Crystal  Symmetry  Case  Functional  Relative energy vs. the Amm2 ordering with 42% heteroatomic pairs [meV per atom]
In8P3As5  No. 6  Pm atomic arrangement with 42% mixed pairs  SevenNet-0 (machine-learned potential)  0.265